Calculated properties

According to HSE06+D3, nitronium nitrate (N2O5) has a calculated Eg (direct) of 3.067 eV. At the DFT-r2SCAN level, YHf2Al4 (space group I4/mmm) shows a lattice parameter along the a axis of 6.989 Å, a c-axis length of 5.750 Å, a crystallographic density Dx of 6.548 g/cm^3, a ⟨dNN⟩ of 2.797 Å, a minimum first-shell coordination distance d_min of Y of 3.034 Å and a first-shell Y bond distance (max.) of 3.034 Å.